First-principles data

Formula & Symmetry & Functional & Result \\
\hline
ordered Mg$_{0.5}$Hg$_{0.5}$S & P3m1 & r2SCAN & explicit (electron-phonon) part of the temperature derivative of the energy gap at 300 K -0.29 meV/K; zero-point vibrational correction to the bandgap without lattice expansion -95 meV; electron-phonon renormalization of the band gap at 300 K (fixed lattice) -148 meV \\
ordered Ga$_{0.25}$Al$_{0.75}$As & P$\bar{4}$3m & r2SCAN & thermal-expansion term (dE_g/dT)_TE at 300 K -0.04 meV/K; thermal-expansion term of the zero-point band-gap renormalisation -15 meV; thermal expansion contribution to the band gap renormalization at 300 K (including zero-point expansion) -20 meV \\
SrCa$_2$O$_3$ & P$\bar{3}$m1 & r2SCAN & thermal-expansion term (dE_g/dT)_TE at 300 K 0.02 meV/K; thermal-expansion term of the zero-point band-gap renormalisation 5 meV; thermal expansion contribution to the band gap renormalization at 300 K (including zero-point expansion) 9 meV \\
ordered In$_{0.25}$Al$_{0.75}$Sb & P$\bar{4}$3m & r2SCAN & thermal-expansion term (dE_g/dT)_TE at 300 K 0.01 meV/K; thermal-expansion term of the zero-point band-gap renormalisation 2 meV; thermal expansion contribution to the band gap renormalization at 300 K (including zero-point expansion) 3 meV \\
strontium orthogermanate (Sr$_2$GeO$_4$) & P2$_1$/c & r2SCAN & explicit (electron-phonon) part of the temperature derivative of the energy gap at 300 K -1.37 meV/K; zero-point vibrational correction to the bandgap without lattice expansion -776 meV; electron-phonon renormalization of the band gap at 300 K (fixed lattice) -1033 meV \\
copper cadmium germanium sulfide (Cu$_2$CdGeS$_4$) & I$\bar{4}$2m & r2SCAN & temperature coefficient of the band gap at 300 K -0.24 meV/K; zero-point renormalisation (ZPR) of E$_g$ -80 meV; band gap renormalization at 300 K -116 meV; thermal shift of the energy gap on going from 0 to 300 K -36 meV; mean ε$_∞$ 8.10 \\
X1-yttrium orthosilicate & - & r2SCAN & thermal-expansion term (dE_g/dT)_TE at 300 K -0.09 meV/K; thermal-expansion term of the zero-point band-gap renormalisation -22 meV; thermal expansion contribution to the band gap renormalization at 300 K (including zero-point expansion) -39 meV \\
ordered Cd$_{0.875}$Zn$_{0.125}$Te & F$\bar{4}$3m & r2SCAN & explicit (electron-phonon) part of the temperature derivative of the energy gap at 300 K -0.26 meV/K; zero-point vibrational correction to the bandgap without lattice expansion -38 meV; electron-phonon renormalization of the band gap at 300 K (fixed lattice) -101 meV \\